Calculated properties

Crystal & Space group & Functional & Result \\
\hline
stannite GaZn$_{2}$CuS$_{4}$ & - & the study of doping limits (r2SCAN, against HSE06's band edges) & n-type doping limit below the CBM 0.83 eV; p-type doping limit above the VBM 0.37 eV \\
LiSrBi & Pnma & the study of doping limits (r2SCAN, against HSE06's band edges) & n-type doping limit below the CBM -0.25 eV; p-type doping limit above the VBM -0.93 eV \\
Ag2MgSiTe4 & I-42m & the study of doping limits (r2SCAN, against HSE06's band edges) & n-type doping limit below the CBM 0.89 eV; p-type doping limit above the VBM 0.04 eV; lesser of the p-type doping limit above E$_{V}$ and the n-type doping limit below E$_{C}$ 0.04 eV \\
ZnCdGe$_{2}$P$_{4}$ & I$\bar{4}$, tetragonal & the study of doping limits (r2SCAN, against HSE06's band edges) & n-type doping limit below the CBM 0.25 eV; p-type doping limit above the VBM 0.13 eV \\
InHg$_{2}$AgS$_{4}$ & Cm, monoclinic & the study of doping limits (r2SCAN+rVV10, against HSE06's band edges) & n-type doping limit below the CBM -0.121 eV; p-type doping limit above the VBM 0.51 eV \\
GaEr$_{3}$S$_{6}$ & Cmc2$_{1}$, orthorhombic & the study of doping limits (r2SCAN, against HSE06's band edges) & n-type doping limit below the CBM 0.53 eV; p-type doping limit above the VBM 0.30 eV \\
GaSr$_{2}$GeP & P2$_{1}$/m, monoclinic & the study of doping limits (r2SCAN, against HSE06's band edges) & n-type doping limit below the CBM -0.66 eV; p-type doping limit above the VBM -0.23 eV; lesser of the p-type doping limit above E$_{V}$ and the n-type doping limit below E$_{C}$ -0.66 eV \\
Sn$_{2}$Sr$_{4}$Se$_{9}$ & Pbam, orthorhombic & the study of doping limits (r2SCAN+rVV10, against HSE06's band edges) & n-type doping limit below the CBM 0.082 eV; p-type doping limit above the VBM 0.20 eV \\
tetragonal silver thiogallate & - & the study of doping limits (r2SCAN, against HSE06's band edges) & n-type doping limit below the CBM 0.61 eV; p-type doping limit above the VBM -0.15 eV; lesser of the p-type doping limit above E$_{V}$ and the n-type doping limit below E$_{C}$ -0.15 eV \\
K2SrCdSb2 & Pmc21 & the study of doping limits (r2SCAN+rVV10, against HSE06's band edges) & n-type doping limit below the CBM -0.26 eV; p-type doping limit above the VBM -0.12 eV \\
Ti$_{3}$Pb$_{2}$O$_{8}$ & C2/m, monoclinic & the study of doping limits (r2SCAN+rVV10, against HSE06's band edges) & n-type doping limit below the CBM 0.50 eV; p-type doping limit above the VBM 0.56 eV \\
Ga$_{7}$InO$_{12}$ & P$\bar{1}$, triclinic & the study of doping limits (r2SCAN, against HSE06's band edges) & n-type doping limit below the CBM -1.02 eV; p-type doping limit above the VBM 0.89 eV; lesser of the p-type doping limit above E$_{V}$ and the n-type doping limit below E$_{C}$ -1.02 eV \\
Cs$_{2}$SiP$_{2}$ & Ibam, orthorhombic & the study of doping limits (r2SCAN, against HSE06's band edges) & n-type doping limit below the CBM 0.03 eV \\
SbAsS$_{3}$ & Pnma, orthorhombic & the study of doping limits (r2SCAN+rVV10, against HSE06's band edges) & n-type doping limit below the CBM 1.081 eV \\
cubic Sr2Si & Fm-3m & the study of doping limits (r2SCAN, against HSE06's band edges) & n-type doping limit below the CBM -0.94 eV; p-type doping limit above the VBM 0.18 eV \\
Ga$_{2}$Ca$_{3}$P$_{4}$ & C2/c, monoclinic & the study of doping limits (r2SCAN, against HSE06's band edges) & n-type doping limit below the CBM 0.282 eV; p-type doping limit above the VBM -0.37 eV \\
HgSO$_{4}$ (mercuric sulfate) & Pmn2$_{1}$, orthorhombic & the study of doping limits (r2SCAN, against HSE06's band edges) & n-type doping limit below the CBM 0.39 eV; p-type doping limit above the VBM 0.84 eV \\
Ag$_{3}$AsSe$_{4}$ & I$\bar{4}$2m, tetragonal & the study of doping limits (r2SCAN, against HSE06's band edges) & n-type doping limit below the CBM -0.128 eV; p-type doping limit above the VBM 0.13 eV \\
Al$_{2}$Cu$_{2}$Te$_{3}$Se & C2, monoclinic & the study of doping limits (r2SCAN+rVV10, against HSE06's band edges) & n-type doping limit below the CBM 1.193 eV; p-type doping limit above the VBM -0.22 eV \\
TlZnPO$_{4}$ (thallium zinc phosphate) & P2$_{1}$, monoclinic & the study of doping limits (r2SCAN, against HSE06's band edges) & n-type doping limit below the CBM 1.31 eV \\
GaHg$_{2}$AgSe$_{4}$ & I$\bar{4}$2m, tetragonal & the study of doping limits (r2SCAN+rVV10, against HSE06's band edges) & n-type doping limit below the CBM -0.345 eV; p-type doping limit above the VBM 0.36 eV \\
Zn2GaO2N & Cmc21 & the study of doping limits (r2SCAN, against HSE06's band edges) & n-type doping limit below the CBM -0.73 eV; p-type doping limit above the VBM 2.26 eV; lesser of the p-type doping limit above E$_{V}$ and the n-type doping limit below E$_{C}$ -0.73 eV \\
Ba2CuScO4 & P4/mmm & the study of doping limits (r2SCAN+rVV10, against HSE06's band edges) & n-type doping limit below the CBM 0.834 eV; p-type doping limit above the VBM 0.54 eV \\
ZnNaP & P4/nmm, tetragonal & the study of doping limits (r2SCAN, against HSE06's band edges) & n-type doping limit below the CBM 0.52 eV; p-type doping limit above the VBM -0.61 eV; lesser of the p-type doping limit above E$_{V}$ and the n-type doping limit below E$_{C}$ -0.61 eV \\